{"formula": "monoclinic ordered Ba₂Si₀.₅Ge₀.₅O₂Se₂", "sg": "Pm, No. 6", "xc": "MACE-MPA-0 (machine-learned potential)", "E_f [eV atom⁻¹]": -2.10}
{"formula": "In2Au4SbBi", "sg": "Fmmm", "xc": "HSE", "remark": "doubtful: it includes the strain energy of another functional's geometry", "E_f [eV atom⁻¹]": -0.06}
{"formula": "LiYC", "sg": "F-43m", "xc": "HSE", "remark": "doubtful: it includes the strain energy of another functional's geometry", "E_f [eV atom⁻¹]": -0.23}
{"formula": "hexagonal GeNiTa", "sg": "P6₃mc, No. 186", "xc": "r²SCAN", "E_f [eV atom⁻¹]": -0.35}
{"formula": "rhombohedral CCuF₃O₃S", "sg": "R3̄, No. 148", "xc": "r2SCAN+rVV10", "remark": "doubtful: it includes the strain energy of another functional's geometry", "E_f [eV atom⁻¹]": -1.33}
{"formula": "tetragonal ordered NaIn₀.₅Ga₀.₅Te₂", "sg": "I4̄2m, No. 121", "xc": "vdW-DF2", "E_f [eV atom⁻¹]": -0.61}
{"formula": "scheelite-type MoO₄Sr", "sg": "I4₁/a, No. 88", "xc": "r²SCAN", "E_f [eV atom⁻¹]": -2.81, "lab value": "formation enthalpy -1561.1 kJ/mol (298 K)"}
{"formula": "monoclinic ordered ZrTe₀.₇₅S₀.₂₅", "sg": "Pm, No. 6", "xc": "HSE", "E_f [eV atom⁻¹]": -1.14}